AgInI<sub>4</sub> (space group I-4) (under 3 GPa) was studied in EV93, where its average high-frequency dielectric constant equals 4.886 and its long-wavelength index of refraction (isotropic average) equals 2.210.
wurtzite Si<sub>0.5</sub>Ge<sub>0.5</sub> (under 4 GPa) was studied in PET-MAD-S 1.6 (machine-learned potential), where its V/N equals 20.5 Å³ per atom.
Within DFT-PBEsol, RbLi2Sb (space group Amm2) (remark: doubtful) is found to have an average high-frequency dielectric constant of 6.577 and a long-wavelength index of refraction (isotropic average) of 2.565.
Na<sub>3</sub>WO<sub>3</sub>F<sub>3</sub> (space group R3) was studied in hybrid DFT (HSE06), where its ΔH<sub>f</sub> equals -2.56 eV/atom.
ZrHfRu (space group I4mm) was studied in DFT (r2SCAN), where its ab-plane electron-phonon resistivity at room temperature equals 21.66 μΩ-cm, its phonon resistivity ρ<sub>ph</sub> parallel to c at room temperature equals 58.50 μΩ-cm, its total EPC strength λ equals 0.508 and its mean free path of electrons at room temperature equals 4.266 nm.
Within DFT-PBEsol, BaCa<sub>8</sub>As<sub>5</sub>P (space group P1) is found to have a highest Gamma-point phonon wavenumber of the calculated cell of 269.6 cm⁻¹, an enthalpy of mixing ΔH<sub>mix</sub> from the R-3 end members BaCa<sub>8</sub>As<sub>6</sub> and BaCa<sub>8</sub>P<sub>6</sub> of 0.989 meV atom⁻¹ and a harmonic mean of the directional hole effective masses of 0.487 m0.
SrMg<sub>2</sub>Sb<sub>2</sub> (space group P-3m1) was studied in B3LYP, where its calculated energy band gap equals 2.11 eV.
SrCu2O3 (space group Pmmn) (-1% uniaxial strain along [001]) was studied in DFT-PBEsol, where its lowest ω<sub>opt</sub>(Γ) (< 0 if imaginary) equals 33.01 cm⁻¹.